Computed values

Q: What does detailed balance with unit sticking on rev-vdW-DF2 give for adsorbed IrF3 on Al/Ir-terminated IrAl(110) (remark: this method missed its lab check on binding energies)?
A: The log10 of the desorption rate constant in s⁻¹ (200 °C) is -37.8, the log10 of the desorption rate constant in s⁻¹ (300 °C) is -28.0 and the log10 of the desorption rate constant in s⁻¹ (400 °C) is -21.1.

Q: What does detailed balance with unit sticking on r²SCAN+rVV10//rev-vdW-DF2 give for MeCpH adsorbed on Ru(0001) (MeCpH: 1-methylcyclopentadiene) (remark: the same calculation in rev-vdW-DF2 missed its lab check on binding energies)?
A: The log10 of the desorption rate constant in s⁻¹ (200 °C) is -11.0, the log10 of the desorption rate constant in s⁻¹ (300 °C) is -5.8 and the log10 of the desorption rate constant in s⁻¹ (400 °C) is -2.3.

Q: What does detailed balance with unit sticking on optB88-vdW//rev-vdW-DF2 give for SiI4 adsorbed on Ru/Si-terminated CsCl-type RuSi(110) (remark: the same calculation in rev-vdW-DF2 missed its lab check on binding energies; a pose with a barely broken bond is lower; some starts fell apart, so it may be short-lived)?
A: The log10 of the desorption rate constant in s⁻¹ (200 °C) is 3.1, the log10 of the desorption rate constant in s⁻¹ (300 °C) is 5.4 and the log10 of the desorption rate constant in s⁻¹ (400 °C) is 7.0.

Q: What does detailed balance with unit sticking on r²SCAN+rVV10//rev-vdW-DF2 give for Al(hfac)(CH3)2 adsorbed on Rh(211) (hfac: hexafluoroacetylacetonate) (remark: the same calculation in rev-vdW-DF2 missed its lab check on binding energies; some starts fell apart, so it may be short-lived; the slab's lower magnetic state isn't used)?
A: The log10 of the desorption rate constant in s⁻¹ (200 °C) is -17.3, the log10 of the desorption rate constant in s⁻¹ (300 °C) is -10.8 and the log10 of the desorption rate constant in s⁻¹ (400 °C) is -6.3.

Task: estimate the detailed balance with unit sticking on optB88-vdW//rev-vdW-DF2 result for HF* on Si-terminated t-MoSi2(112) (remark: the same calculation in rev-vdW-DF2 missed its lab check on binding energies).
Answer: log10 of the desorption rate constant in s⁻¹ (200 °C) 11.2, log10 of the desorption rate constant in s⁻¹ (300 °C) 11.5 and log10 of the desorption rate constant in s⁻¹ (400 °C) 11.8

Task: estimate the detailed balance with unit sticking on RPBE//rev-vdW-DF2 result for Zn(C2H5)2 adsorbed on Mo(110) (remark: the same calculation in rev-vdW-DF2 missed its lab check on binding energies; some starts fell apart, so it may be short-lived).
Answer: log10 of the desorption rate constant in s⁻¹ (200 °C) 12.2, log10 of the desorption rate constant in s⁻¹ (300 °C) 13.0 and log10 of the desorption rate constant in s⁻¹ (400 °C) 13.5

Q: What does detailed balance with unit sticking on r²SCAN+rVV10//rev-vdW-DF2 give for a CH3NH2 surface species on NiSi(010) with Ni and Si in the outermost layer (axis lengths b < a < c) (remark: the same calculation in rev-vdW-DF2 missed its lab check on binding energies)?
A: The log10 of the desorption rate constant in s⁻¹ (200 °C) is 0.3, the log10 of the desorption rate constant in s⁻¹ (300 °C) is 3.2 and the log10 of the desorption rate constant in s⁻¹ (400 °C) is 5.1.

Q: What does detailed balance with unit sticking on rev-vdW-DF2 give for cyclo-[CH2CH2CH2CHCH] on Si-terminated Mo5Si3(110) (remark: this method missed its lab check on binding energies)?
A: The log10 of the desorption rate constant in s⁻¹ (200 °C) is 2.4, the log10 of the desorption rate constant in s⁻¹ (300 °C) is 5.2 and the log10 of the desorption rate constant in s⁻¹ (400 °C) is 7.1.

Q: What does detailed balance with unit sticking on rev-vdW-DF2 give for cyclo[CH(SiH3)CHCHCHCH] adsorbed on Sc/Si-terminated ScSi(010) (axes c < a < b) (remark: this method missed its lab check on binding energies; the program warned about an electronic state)?
A: The log10 of the desorption rate constant in s⁻¹ (200 °C) is -5.1, the log10 of the desorption rate constant in s⁻¹ (300 °C) is -1.0 and the log10 of the desorption rate constant in s⁻¹ (400 °C) is 1.8.

Task: estimate the detailed balance with unit sticking on optB88-vdW//rev-vdW-DF2 result for AlF2I adsorbed on Al-terminated Al3Ti(110) (remark: the same calculation in rev-vdW-DF2 missed its lab check on binding energies).
Answer: log10 of the desorption rate constant in s⁻¹ (200 °C) -6.2, log10 of the desorption rate constant in s⁻¹ (300 °C) -2.1 and log10 of the desorption rate constant in s⁻¹ (400 °C) 0.8

Task: estimate the detailed balance with unit sticking on rev-vdW-DF2 result for SiCl4 adsorbed on Si-terminated MnP-type RhSi(011) (axes b < a < c) (remark: this method missed its lab check on binding energies).
Answer: log10 of the desorption rate constant in s⁻¹ (200 °C) 11.7, log10 of the desorption rate constant in s⁻¹ (300 °C) 12.3 and log10 of the desorption rate constant in s⁻¹ (400 °C) 12.6

Q: What does detailed balance with unit sticking on r²SCAN+rVV10//rev-vdW-DF2 give for Al(CH3)Cl2 adsorbed on Cu(111) (remark: the same calculation in rev-vdW-DF2 missed its lab check on binding energies)?
A: The log10 of the desorption rate constant in s⁻¹ (200 °C) is 0.5, the log10 of the desorption rate constant in s⁻¹ (300 °C) is 3.2 and the log10 of the desorption rate constant in s⁻¹ (400 °C) is 5.2.

Task: estimate the detailed balance with unit sticking on optB88-vdW//rev-vdW-DF2 result for MoI3 adsorbed on Si-terminated Mo3Si(110) (remark: the same calculation in rev-vdW-DF2 missed its lab check on binding energies).
Answer: log10 of the desorption rate constant in s⁻¹ (200 °C) -35.1, log10 of the desorption rate constant in s⁻¹ (300 °C) -25.8 and log10 of the desorption rate constant in s⁻¹ (400 °C) -19.3

Q: What does detailed balance with unit sticking on optB88-vdW//rev-vdW-DF2 give for adsorbed HCN on Al/Sc-terminated Al3Sc(111) (remark: the same calculation in rev-vdW-DF2 missed its lab check on binding energies)?
A: The log10 of the desorption rate constant in s⁻¹ (200 °C) is -2.0, the log10 of the desorption rate constant in s⁻¹ (300 °C) is 1.3 and the log10 of the desorption rate constant in s⁻¹ (400 °C) is 3.6.

Task: estimate the detailed balance with unit sticking on RPBE//rev-vdW-DF2 result for adsorbed AlH2F on Al/Rh-terminated RhAl(110) (remark: the same calculation in rev-vdW-DF2 missed its lab check on binding energies).
Answer: log10 of the desorption rate constant in s⁻¹ (200 °C) -11.1, log10 of the desorption rate constant in s⁻¹ (300 °C) -6.4 and log10 of the desorption rate constant in s⁻¹ (400 °C) -3.2

Q: What does detailed balance with unit sticking on r²SCAN+rVV10//rev-vdW-DF2 give for PtF4 adsorbed on Si-terminated PtSi(011) (axes b < a < c) (remark: the same calculation in rev-vdW-DF2 missed its lab check on binding energies)?
A: The log10 of the desorption rate constant in s⁻¹ (200 °C) is -48.3, the log10 of the desorption rate constant in s⁻¹ (300 °C) is -37.0 and the log10 of the desorption rate constant in s⁻¹ (400 °C) is -29.0.

Task: estimate the detailed balance with unit sticking on RPBE//rev-vdW-DF2 result for adsorbed O2 on Co/Si-terminated CoSi(100) (remark: the same calculation in rev-vdW-DF2 missed its lab check on binding energies; some starts fell apart, so it may be short-lived).
Answer: log10 of the desorption rate constant in s⁻¹ (200 °C) -0.8, log10 of the desorption rate constant in s⁻¹ (300 °C) 2.2 and log10 of the desorption rate constant in s⁻¹ (400 °C) 4.3

Task: estimate the detailed balance with unit sticking on RPBE//rev-vdW-DF2 result for adsorbed SiHF3 on Si/Ti-terminated Ti5Si3(0001) (remark: the same calculation in rev-vdW-DF2 missed its lab check on binding energies; the program warned about an electronic state).
Answer: log10 of the desorption rate constant in s⁻¹ (200 °C) 6.4, log10 of the desorption rate constant in s⁻¹ (300 °C) 8.3 and log10 of the desorption rate constant in s⁻¹ (400 °C) 9.5

Q: What does detailed balance with unit sticking on rev-vdW-DF2 give for cyclo-[CH2CH2CH2CH2CH2CH2] on Al-terminated RuAl(100) (remark: this method missed its lab check on binding energies)?
A: The log10 of the desorption rate constant in s⁻¹ (200 °C) is 10.8, the log10 of the desorption rate constant in s⁻¹ (300 °C) is 11.5 and the log10 of the desorption rate constant in s⁻¹ (400 °C) is 11.9.

Q: What does detailed balance with unit sticking on rev-vdW-DF2 give for C2H4 on Si-terminated NiSi2(111) (remark: this method missed its lab check on binding energies)?
A: The log10 of the desorption rate constant in s⁻¹ (200 °C) is 5.5, the log10 of the desorption rate constant in s⁻¹ (300 °C) is 7.4 and the log10 of the desorption rate constant in s⁻¹ (400 °C) is 8.8.

Q: What does detailed balance with unit sticking on rev-vdW-DF2 give for the SiH3OH/W(110) adsorption system (remark: this method missed its lab check on binding energies; some starts fell apart, so it may be short-lived)?
A: The log10 of the desorption rate constant in s⁻¹ (200 °C) is -12.7, the log10 of the desorption rate constant in s⁻¹ (300 °C) is -7.5 and the log10 of the desorption rate constant in s⁻¹ (400 °C) is -3.9.

Q: What does detailed balance with unit sticking on rev-vdW-DF2 give for CH3CH(CH3)NCHCH3 adsorbed on Si-terminated CoSi2(111) (remark: this method missed its lab check on binding energies)?
A: The log10 of the desorption rate constant in s⁻¹ (200 °C) is 6.7, the log10 of the desorption rate constant in s⁻¹ (300 °C) is 8.8 and the log10 of the desorption rate constant in s⁻¹ (400 °C) is 10.3.

Q: What does detailed balance with unit sticking on rev-vdW-DF2 give for Ni(PF3)4 on Ni-terminated δ-Ni2Si(100), axes b < a < c (remark: this method missed its lab check on binding energies; some starts fell apart, so it may be short-lived)?
A: The log10 of the desorption rate constant in s⁻¹ (200 °C) is 12.4, the log10 of the desorption rate constant in s⁻¹ (300 °C) is 13.3 and the log10 of the desorption rate constant in s⁻¹ (400 °C) is 13.8.

Q: What does detailed balance with unit sticking on rev-vdW-DF2 give for CH3I on Al-terminated Al3Ta(110) (remark: this method missed its lab check on binding energies)?
A: The log10 of the desorption rate constant in s⁻¹ (200 °C) is 10.5, the log10 of the desorption rate constant in s⁻¹ (300 °C) is 11.1 and the log10 of the desorption rate constant in s⁻¹ (400 °C) is 11.6.